| Crystal | Symmetry | Method | Result |
|---|---|---|---|
| Ir3Si | I4/mcm, No. 140 | DFT-r2SCAN | average on-site force constant of Ir 276 N/m; average on-site force constant of Si 171 N/m |
| LiNdSn | P63mc | DFT-r2SCAN | average on-site force constant of Li 46 N/m; average on-site force constant of Nd 80 N/m; average on-site force constant of Sn 82 N/m |
| BaRu2O6 | P-31m | DFT-r2SCAN | average on-site force constant of Ba 75 N/m; average on-site force constant of Ru 537 N/m; average on-site force constant of O 199 N/m |
| ZnGaON | Pmc2_1, No. 26 | DFT-r2SCAN | average on-site force constant of Zn 174 N/m; average on-site force constant of Ga 297 N/m; average on-site force constant of O 186 N/m; average on-site force constant of N 314 N/m |